LiNd2FeO6 in R-3 by r2SCAN+U → electron mass (in the ab plane) 4.0 m_e, electron mass (along c) 2.0 m_e
orthorhombic BiB<sub>3</sub>O<sub>6</sub> by r2SCAN → electron mass (along c) 1.5 m_e, electron mass (along a) 2.3 m_e, electron mass (along b) 2.5 m_e
InTaF6 in R-3m by r2SCAN → electron mass (in the ab plane) 5.4 m_e, electron mass (along c) 8.8 m_e
Na3HoSc2Se6 in C2/m by r2SCAN → electron mass (along b) 0.57 m_e, electron mass (at 5° from a) 0.62 m_e, electron mass (at 5° from the normal to the ab plane) 1.1 m_e